LiBaSb [P6₃/mmc] by evGW0@r2SCAN -> computed E_g (direct) 1.681 eV
NbW [Fd-3m], uniaxially strained by -1% along [001] by MVS -> N(E) within ~0.2 eV of E_F 0.685 states/eV per atom, ⟨v_F⟩ 6.771 10⁵ m/s
Zn₂Pb₂BiAsSb₂ [P1] by r2SCAN+rVV10 -> N(E) within ~0.4 eV of E_F 0.157 states/eV per atom
Mg3Cd4S5Se2 [R3m] by HSE06 -> computed band-gap energy 2.6 eV
Sr₄CoAu [P4/mmm] by r²SCAN (remark: doubtful) -> spin polarisation near the Fermi level -15.37 %, highest Γ-point phonon frequency of the simulation cell 125.2 cm⁻¹
MgCd3S4 [P-43m] by r2SCAN+D3(BJ)-ATM -> average volume per atom 24 Å³ per atom
LiAuAs₂ [C2/m] by GGA-PBEsol -> Hill-averaged shear modulus G_H 19.64 GPa, modulus of elasticity (Hill average) 49.33 GPa, Poisson's ratio (Hill) 0.256, longitudinal sound velocity v_l (polycrystalline) 2.867 km/s, isotropic aggregate V_S 1.643 km/s, Debye temperature derived from elastic moduli 199.6 K
In₃P₂As [Pmm2] by GGA-PBEsol (remark: doubtful: the gap is so narrow that the bands may be inverted) -> conduction-band effective mass 0.02 m₀
RbZnSbI6 [P312] by HSE06 -> computed band-gap energy 3.0 eV
Cs₂RbTlCl₄ [I4/mmm], uniaxially strained by +2% along [001] by GGA-PBEsol -> elastic strain energy 1.341 meV/atom, σ (uniaxial, tension positive) 0.609 GPa
Ga3NAs2 [P3m1], +2.4% biaxial strain in the (10-10) plane by MACE-MPA-0 (machine-learned potential) (remark: without LO-TO splitting) -> top zone-centre optical mode 493 cm⁻¹
SrSc₂TiO₆ [P-3m1] by optB88-vdW -> computed E_g (direct) 1.913 eV
ordered Mg₃In₀.₅Al₀.₅ [P4/mmm] by optB88-vdW -> average volume per atom 22 Å³ per atom
HfNb₃Sn₂ [Amm2] by r²SCAN -> N(E) within ~0.4 eV of E_F 0.657 states/eV per atom, highest Γ-point phonon frequency of the simulation cell 210.4 cm⁻¹, mixing energy relative to Nb₂Sn and Hf₂Sn in the I4/mmm structure 22.48 meV/atom
3R-MoSSe [R3m], external pressure of 4 GPa by r2SCAN+D3(BJ) -> average volume per atom 18 Å³ per atom
Ta₂NbSi [Ama2] by HSE06 -> N(E) within ~0.4 eV of E_F 0.766 states/eV per atom, highest Γ-point phonon frequency of the simulation cell 265.7 cm⁻¹